According to DFT-r2SCAN, CoTiLiH6 (space group F-43m, #216) has an E_form of -0.28 eV atom⁻¹. At the DFT-r2SCAN level, AcHS (space group P63/mmc, #194) shows a splitting of the top two valence bands of 0.48 eV.